Calculated properties

At the r2SCAN level, the (11-2) face of Sr₂PdIn₃ in #8 shows a specific surface energy of 0.7 J/m2.
At the r2SCAN level, the (110) face of TiIr₃Al₂ in #123 shows a specific surface energy of 2.5 J/m2.
At the r2SCAN level, the (12-32) surface of Y2Cu17 in R-3m shows a specific surface energy of 1.6 J/m2.
According to r2SCAN, the (001) face of Ba₃IrAu in #11 has a specific surface energy of 0.3 J/m2.
At the r²SCAN+rVV10 level, the (001) surface of MnAsS3 in C2/m shows a specific surface energy of 0.1 J/m2.
At the r2SCAN level, the (011) face of SrCu₂SiSe₄ in #23 (remark: perhaps lowered by a distortion) shows a specific surface energy of 0.3 J/m2.
At the r2SCAN level, the (120) face of Mg₃V₂O₈ in #64 shows a specific surface energy of 1.1 J/m2.
At the r2SCAN level, the (321) face of AcCu₂Zn₉ in #141 shows a specific surface energy of 1.3 J/m2.
According to r2SCAN, the (110) face of Rh₃SnB in #221 has a specific surface energy of 1.6 J/m2.
At the r2SCAN level, the (011) face of SrCrO₄ in #14 (no spin) shows a specific surface energy of 0.4 J/m2.
According to r2SCAN, the (310) surface of TiW in Fd-3m has a specific surface energy of 2.7 J/m2.
According to r²SCAN+rVV10, the (213) surface of Tl9HoTe6 in I4/m has a specific surface energy of 0.4 J/m2.
At the r2SCAN level, the (3-2-12) face of Ti₆GaC in #148 shows a specific surface energy of 1.9 J/m2.
According to r²SCAN+rVV10, the (010) surface of NaSn2Se3 in Immm has a specific surface energy of 0.4 J/m2.
At the r²SCAN+rVV10 level, the (001) face of ZrSe₃ in #11 shows a specific surface energy of 0.2 J/m2.
At the r2SCAN level, the (11-23) face of NiAs-type MnSb in #194 shows a specific surface energy of 0.8 J/m2.
At the r2SCAN level, the (110) face of GdMoO₄F in #14 shows a specific surface energy of 0.6 J/m2.
At the r2SCAN level, the (101) face of DyFe₄Al₈ in #139 shows a specific surface energy of 1.9 J/m2.
At the r2SCAN level, the (102) surface of As2O5 in P212121 shows a specific surface energy of 0.8 J/m2.
At the r2SCAN level, the (001) face of froodite (PdBi₂) shows a specific surface energy of 0.4 J/m2.
At the r2SCAN level, the (121) face of Hf₃Si in #86 shows a specific surface energy of 2.2 J/m2.
According to r2SCAN, the (11-2) surface of Ti3Al7 in C2/m has a specific surface energy of 1.5 J/m2.
At the r²SCAN+U level, the (010) face of monoclinic ZnWO₄ shows a specific surface energy of 0.5 J/m2.
At the r2SCAN level, the (11-1) surface of YB3O6 in C2 shows a specific surface energy of 1.0 J/m2.
At the r2SCAN level, the (11-20) face of YNiZn in #189 (no spin) shows a specific surface energy of 1.4 J/m2.
At the r2SCAN level, the (110) face of Sr₁₆ScRh₇Ta₈O₄₈ in #87 shows a specific surface energy of 1.4 J/m2.
According to r2SCAN, the (221) surface of Ti2NbGa in Cmcm has a specific surface energy of 2.1 J/m2.
According to r2SCAN, the (103) face of BaPdSi₃ in #107 has a specific surface energy of 0.8 J/m2.
At the optB86b-vdW level, the (001) face of ScTiSe₄ in #10 shows a specific surface energy of 0.2 J/m2.
According to r2SCAN, the (0001) face of YZnGe in #194 has a specific surface energy of 1.5 J/m2.
At the RPBE level, the (11-23) face of KZnBi in #187 shows a specific surface energy of 0.2 J/m2.
At the r2SCAN level, the (111) face of Ag₂₆CrF₂₇ in #225 shows a specific surface energy of 0.3 J/m2.